DFT results

| crystal | symmetry | functional | result |
|---|---|---|---|
| AlCa3FeO12Si3 | Ia-3 | r2SCAN+U | average Bader volume of Ca 10.9 Å³; average Bader volume of Fe 7.4 Å³; average Bader volume of Al 3.3 Å³; average Bader volume of Si 2.9 Å³; average Bader volume of O 13.5 Å³ |
| Cs2ZrAs2 | Ibam | r2SCAN+rVV10 | average Bader volume of Cs 42.3 Å³; average Bader volume of Zr 17.0 Å³; average Bader volume of As 47.8 Å³ |
| NZnZr2 | P6_3/mmc | DFT-r2SCAN | average Bader volume of Zr 14.6 Å³; average Bader volume of Zn 23.6 Å³; average Bader volume of N 12.4 Å³ |
| TiPd14Cu | P4/mmm | DFT-r2SCAN | average Bader volume of Ti 9.3 Å³; average Bader volume of Pd 15.3 Å³; average Bader volume of Cu 11.2 Å³ |